First-principles data

Crystal  Space group  Case  Method  Remark  CBM effective mass [m0]
tetragonal ordered Si0.1Ge0.9  I-4m2  -  r2SCAN  -  0.13
Sc2TaNbN4O2  Pm  -  HSE06  doubtful  1.36
triclinic SiGe3N4O2  P1  +4.5% biaxial strain in the (001) plane, other dimensions held  PBEsol  -  0.33
high-temperature hexagonal barium aluminate  -  -1.2% uniaxial strain along [0001]  r2SCAN  -  0.46